Crystal, Symmetry, Theory, Remark, Mixing enthalpy with respect to C2/m MgPbSSe and C2/m MgPbTeSe [meV per atom]
Mg4Pb4TeS3Se4, P1, DFT (LDA), doubtful: it includes the strain energy of another functional's geometry, 13.25